polar orthorhombic (Pca21) ZrO2 with La on 12.5% of the cation sites and compensating vacancies on 3.12% of the O sites, with the dopants filling adjacent cation planes in turn, normal to the polar phase's b axis (stress-free, Zr28La4O62 cell, single domain, axis 1 the long one and 3 along the polarization as counted from fluorite) was studied in r²SCAN+rVV10 (remark: not checked against measurements; linear only in small strains), where its elastic constant C11 equals 298 GPa, its elastic constant C22 equals 343 GPa, its elastic constant C33 equals 348 GPa, its elastic constant C23 equals 125 GPa, its elastic constant C13 equals 109 GPa and its elastic constant C12 equals 132 GPa.
an adlayer of CH3 on the Si-terminated (011) surface of MnP-type RhSi (lattice parameters b < a < c) (cell cross-section 1.58 nm^2) was studied in RPBE//rev-vdW-DF2 (remark: not checked against measurements; the surface itself rearranges; at best metastable in rev-vdW-DF2; a forced packing, past saturation), where its ΔE_ads per adsorbate (mean, 12.6 nm^-2, negative = exothermic) equals -0.71 eV.
Within r²SCAN-D4/SMD//B3LYP-D4, the formation of H3PO4 and B(OH)3 from H2O and P(O)(OH)2(OB(OH)2) in an aqueous medium (un-ionized molecules at 1 M in pure water, without explicit solvation) (remark: checked against only a few measurements) is found to have a ΔG_rxn at 25 °C of -18.6 kJ/mol.
An O atom (bonded to 3 In and 1 Zn at 1.93 to 2.27 Å) in amorphous In-Ga-Zn oxide (In:Ga:Zn = 3:2:1) (defect-free, quenched sample 1) was studied in HSE06 on r²SCAN geometries (remark: such values missed their lab check; a learned potential made the glass), where its nuclear quadrupole coupling constant C_Q of ¹⁷O equals 1.84 MHz.
An O atom (bonded to 1 In and 2 Zn; 3.76 Å from the defect) at an O vacancy (charge +2; the missing O was bonded to 2 In, 1 Ga and 1 Zn; nearest metals Zn at 2.0 Å, In at 2.4 Å, Ga at 2.6 Å, In at 2.8 Å and Zn at 3.2 Å) in amorphous InGaZnO4 (cooled at 3 K/ps) was studied in LAK on r²SCAN geometries (remark: such values missed their lab check; a learned potential made the glass), where its nuclear quadrupole coupling constant C_Q of ¹⁷O equals 3.93 MHz.
Within LAK + Boltzmann transport with a constant relaxation time, LuAg2 in I4/mmm (r2SCAN structure) (remark: the same calculation in r2SCAN missed its lab check on Hall coefficients for a constant mean free path) is found to have a normal Hall coefficient at 295 K (low field along a, negative for n-type conduction) of -3.50 ×10⁻¹⁰ m³/C, a RH (ordinary, B → 0, B ∥ c, T = 295 K, negative if electron-like) of 0.701 ×10⁻¹⁰ m³/C and an orientation-averaged normal Hall coefficient at 295 K (low field, negative for n-type conduction) of -2.10 ×10⁻¹⁰ m³/C.
Within PBE0-D3(BJ), gaseous Si(NMe2)3(OMe) is found to have a total dipole moment of 0.96 D, a HOMO eigenvalue of -5.95 eV, a calculated HOMO/LUMO gap, ΔEH-L of 5.69 eV, a zero-point vibrational energy (ZPVE) of 766.9 kJ/mol, a S°(298 K) of 553 J/(mol K) and a harmonic frequency of the strongest IR band of 1028 cm⁻¹.
Within optB88-vdW//r²SCAN+rVV10, MoCl5 adsorbed on a full inhibitor layer of phenylphosphonic acid (bound by PhPO3H2 + OH* → PC6H6O3* + H2O; 3.4 per nm²) on amorphous SiO2 film surface with an areal OH density of 4.1/nm² (simulation cell cross-section 1.45 nm²) (remark: not checked against measurements; one patch of a glass that a learned potential made; the slab has a lower form) is found to have an E_ads of the molecule (negative = bound) of -0.80 eV.
the gas-phase reaction Hf(SiMe3)(NMe2)3 → Hf(NMe2)3 + SiMe3 was studied in PBE0-D3(BJ) (remark: not checked against measurements), where its bond dissociation enthalpy at 298 K equals 275.3 kJ/mol and its ΔS(298 K, 1 bar) for the reaction equals 189 J/(mol K).
Within r²SCAN-D4//PBE0-D3(BJ), the gas-phase reaction IrCl(PF3)2 + H2 → IrH(PF3)2 + HCl (remark: not checked against measurements) is found to have an enthalpy change of the reaction at 298 K of 130.9 kJ/mol.
the reaction tmeda* → CH3N(CH3)CH2CHN(CH3)CH3* + H* on Ni/Si-terminated NiSi(010) (axes b < a < c) (tmeda: tetramethylethylenediamine) was studied in RPBE//rev-vdW-DF2, where its ETS − E(gas-phase reactant) equals 1.28 eV.
the reaction (CH3)3CN* → CH3C(CH2)(CH3)N* + H* on Si-terminated tetragonal WSi2(112) was studied in harmonic transition-state theory on rev-vdW-DF2 (remark: this method missed its lab check on barriers), where its 200 °C forward rate constant, log10(k/s⁻¹) equals -3.1, its 300 °C forward rate constant, log10(k/s⁻¹) equals -0.3, its 400 °C forward rate constant, log10(k/s⁻¹) equals 1.8 and its log10 of the reverse reaction rate per site in s⁻¹ at unit coverages and 300 °C equals -5.1.
the gas-phase dissociative ionization e⁻ + BMeI2 → BI2⁺ + CH3 + 2 e⁻ was studied in r²SCAN-D4//ωB97X-D3(BJ) (remark: not checked against measurements), where its thermochemical reaction threshold ΔE(0 K) equals 10.92 eV.
Al(N(CH3)2)Br(ads) → Al(N(CH3)2)(ads) + Br(ads) on γ-TiAl(110) (Al termination) was studied in optB88-vdW//rev-vdW-DF2 (remark: the same calculation in rev-vdW-DF2 missed its lab check; the top lies below the separated reactants or products), where its energy barrier for the surface reaction from the adsorbed initial state equals 0.75 eV.
Within RPBE//rev-vdW-DF2, loss of one H atom from adsorbed CH3NH2 to the surface, forming CH2NH2* and H*, on Si-terminated TiSi2 (C54) (111) (remark: the barrier may be too low, as DFT didn't follow the whole path) is found to have an energy barrier for the surface reaction from the adsorbed initial state of 1.46 eV and an ETS − E(gas-phase reactant) of 1.23 eV.
Within LC-ωPBE-D3(BJ)/SMD//B3LYP-D4 with no outer waters, the conversion of aqueous [Al(H3SiO4)(H2O)5]²⁺ to [Al(H3SiO4)2(H2O)4]⁺ by uptake of H3SiO4⁻ and loss of H2O (ligand, in any protonation state: silicate) (remark: the same calculation in ωB97M-V/SMD missed its lab check; the method's mean absolute error on like measurements is 8.8 log units) is found to have a binding constant expressed as log10 K at 25 °C of 17.3.
The reaction RuCpEt(CO)2 → C9H9O2Ru* + H* (by C-H scission; RuCpEt(CO)2 = dicarbonyl(cyclopentadienyl)(ethyl)ruthenium) at a full inhibitor layer of acetic acid (bound by AcOH → C2H3O2* + ½ H2; 7.6 per nm²), less one molecule per cell, on bare (0001) face of ruthenium (simulation cell cross-section 1.57 nm²) was studied in optB88-vdW//r²SCAN+rVV10 (remark: not checked against measurements; a product has no bond to the surface, and might desorb; other bonds change too), where its reaction energy from the separated reactants to the adsorbed products equals 0.47 eV.
An ordered monolayer of the thiol C11H25NS (R-SH → RS* + H*, R = 11-aminoundecyl, H* on a surface anion) on Al2O3(0001) (α phase, clean surface) (packing density 3.41 molecules/nm², 2 per supercell) was studied in BEEF-vdW on rev-vdW-DF2 geometries (remark: not checked against measurements), where its average reaction energy per adsorbate (uncoated surface and gas as reference, negative = favourable) equals -1.98 eV.
the gas-phase reaction Si(CH3)2(N(CH3)2)2 + Si(CH3)(OSiH3)3 → Si(CH3)3(N(CH3)2) + Si(OSiH3)3(N(CH3)2) (second reactant: a molecular model of a methyl; surface modeled: a low-k organosilicate) was studied in transition-state theory with Eckart tunneling on ωB97M-V//ωB97X-D3(BJ) (remark: not checked against measurements), where its log10 of the high-pressure-limit rate constant (cm³ molecule⁻¹ s⁻¹) at 100 °C equals -50.8, its log10 of the high-pressure-limit rate constant (cm³ molecule⁻¹ s⁻¹) at 200 °C equals -44.0, its log10 of the high-pressure-limit rate constant (cm³ molecule⁻¹ s⁻¹) at 300 °C equals -39.5 and its log10 of the high-pressure-limit rate constant (cm³ molecule⁻¹ s⁻¹) at 400 °C equals -36.3.
Within ωB97X-D3(BJ), the silylation channel of the gas-phase RuF5 + SiH4 reaction leading to Ru(SiH3)F4 + HF is found to have a Ru–F interatomic distance for the bond that reacts in the first reactant of 1.83 angstrom, a MBO(Ru–F) for the reacting bond in the first reactant of 0.89, a q(Ru) (Hirshfeld, reactant 1) of 1.02 e, a length of the reacting H–Si bond in the second reactant of 1.48 angstrom and a MBO(H–Si) for the reacting bond in the second reactant of 0.96.
Within transition-state theory on r²SCAN+rVV10 (no better than guessing on published processes), the initial uptake of bis(cyclopentadienyl)ruthenium after the inhibitor 3-hexyne (100 Pa; a layer with a one-molecule gap in each cell wherever it stays) on adsorbate-free TiN(100) versus a-Si3N4 with coverages of 4.3 NH2 nm⁻² and 4.3 NH nm⁻² (precursor pressure at the surface 10 Pa) (remark: this method missed its lab check on sticking probabilities; first steps on ideal surfaces, not a film's selectivity; one patch of a glass that a learned potential made; the limits are for a further step that takes 1 s or no time; the slab has a lower form; this approach missed its lab check on selectivity; uptake on TiN(100) is rough) is found to have a lower bound of log10 of the TiN(100)-to-Si3N4 uptake-rate ratio at 150 °C of 13.0, a lower bound of log10 of the TiN(100)-to-Si3N4 uptake-rate ratio at 250 °C of 10.7, a lower bound of log10 of the TiN(100)-to-Si3N4 uptake-rate ratio at 350 °C of 9.2, an upper estimate of the log10 relative uptake rate, TiN (100) versus Si3N4, at 150 °C of 16.8, an upper estimate of the log10 relative uptake rate, TiN (100) versus Si3N4, at 250 °C of 13.8 and an upper estimate of the log10 relative uptake rate, TiN (100) versus Si3N4, at 350 °C of 11.7.
the gas-phase ion-pair formation e⁻ + CrO2H2 → Cr(O)H2⁺ (rearranged) + O⁻ + e⁻ was studied in B2GP-PLYP-D3(BJ)//ωB97X-D3(BJ) (remark: not checked against measurements; the double hybrid and the other functionals disagree; spin-contaminated), where its thermochemical reaction threshold ΔE(0 K) equals 13.50 eV.
the aqueous wet-etch step in which HF breaks the Ge-H bond of Ge(GeH3)2F-H (a cluster model for germanium) (associative pathway, 3 additional explicit waters, etchant concentration 1 mol/L) was studied in PBE0-D3(BJ)/SMD//B3LYP-D4 (remark: this method missed its lab check; ωB97M-V's barriers for Ge and SiGe are far above those from measured etch rates), where its largest free energy barrier at 25 °C measured from the reactants or any preceding minimum equals 114.3 kJ/mol and its log10 of the Eyring rate constant per bond (s⁻¹) at 25 °C and 1 M etchant equals -7.2.
The vacancy–H complex (V_Si–H_i) in 3C-carborundum (3C polytype, charge -1, spin 1, about C3v symmetry, nucleus: Si with 4 C at 1.83 to 1.91 Å, 1.83 Å from the atom with the most spin, mean of 3 alike) was studied in HSE06, where its Voronoi spin population of the atom equals 0.001 electrons, its atomic s spin population ρs (PAW sphere) equals -0.003 electrons, its local p-channel spin population (PAW-sphere projection) equals -0.006 electrons and its atomic d spin population ρd (PAW sphere) equals 0.007 electrons.